Simulation summary

With HSE06 hybrid DFT, we obtain for V_O close to the interface in SiO2/Si(001) model 3 (5.6 Å into the amorphous SiO2 from interface 1, at a site bonded to 2 Si) (remark: one site in one model; one charge is only metastable; includes a wider rearrangement of the stack; not converged with the cell's size; this method missed its lab check) an energy of the +2/+1 charge transition level above the valence-band maximum of silicon of 1.21 eV, a depth of the (+2/+1) transition level below the Si conduction band edge of -0.08 eV, a thermodynamic charge-state transition energy (+2/+1) measured from the valence band top of amorphous SiO2 of 4.98 eV, an E_c − E(+2/+1), amorphous SiO2 of 2.49 eV, an energy of the +2/0 charge transition level above the valence-band maximum of silicon of -0.24 eV and a depth of the (+2/0) transition level below the Si conduction band edge of 1.36 eV.